DFT results

melt-quenched amorphous antimony-selenium-sulfur (40 at.% Sb, 36 at.% Se and 24 at.% S) was studied in DFT (r2SCAN) (remark: a learned potential made the glass), where its εs equals 28.528.
Within r2SCAN+rVV10, amorphous Ge50S27Te23 (remark: a learned potential made the glass) is found to have a cv (harmonic, 100 K) of 0.225 J/(g K), a cv (harmonic, 150 K) of 0.271 J/(g K), a cv (harmonic, 200 K) of 0.295 J/(g K), a cv (harmonic, 250 K) of 0.308 J/(g K), a cv (harmonic, 300 K) of 0.316 J/(g K) and a cv (harmonic, 400 K) of 0.324 J/(g K).